Simulation summary

Calculations on NiB2O4 (C2/c, monoclinic) (↑↓↑↓ spin order) with GGA-PBEsol yield an average nearest-neighbor distance of 1.546 Å.

With GGA-PBEsol, we obtain for Zr4Co3NiSi4 (I-42m) (+1.5% biaxial strain in the (001) plane, other dimensions held) an average nearest-neighbor distance of 2.508 Å, a shortest bond length from Co to its first coordination sphere of 2.502 Å and a largest Co–ligand distance in the first coordination shell of 2.520 Å.

With r2SCAN+rVV10, we obtain for CdSn3O4 (P4mm, tetragonal) (fixed MgSn3O4 cell) an average nearest-neighbor distance of 2.197 Å and an average distance from the Cd site to its 4 nearest neighbors of 2.222 Å.

With HSE, we obtain for HgAl2Po4 (I-4, tetragonal) ((001) in-plane biaxial strain of +3%, no out-of-plane cell relaxation) an average nearest-neighbor distance of 2.788 Å, a shortest bond length from Hg to its first coordination sphere of 2.983 Å and a largest Hg–ligand distance in the first coordination shell of 2.983 Å.